DFT results

crystal	symmetry	case	method	remark	result
SnS<sub>2</sub>	-	sheet	LDA	-	IP 6.88 eV
FeBr<sub>2</sub>	-	sheet	LDA	-	net magnetic moment μ 1.33 μ_B/atom
MoSeTe	-	sheet	revTPSS	doubtful	IP 4.81 eV
Sb<sub>2</sub>Se<sub>2</sub>Te	-	sheet, bilayer, 180° twist, Se on top of Sb	r²SCAN	doubtful	electron affinity (EA) 4.10 eV
Ti<sub>2</sub>FeNiSn<sub>2</sub>	P-4m2, tetragonal	superlattice with 1/1 periodicity	GGA-PBE	-	cell volume per atom 17.9 Å³/atom
Pd<sub>3</sub>CoS<sub>2</sub>Te<sub>2</sub>	P3m1, trigonal	-	r²SCAN	doubtful: the average over energy may be far from the value at the Fermi level itself, and can even change the other way	density of states within about 0.4 eV of the Fermi energy 0.599 states/eV per atom
TaSe<sub>2</sub>	-	sheet	LDA	doubtful: it includes the strain energy of another functional's geometry	E<sub>f</sub> -0.78 eV per atom
BiSbSe2Te	-	sheet	PET-OMat-S+D3(BJ) (machine-learned potential)	-	E<sub>f</sub> -0.18 eV per atom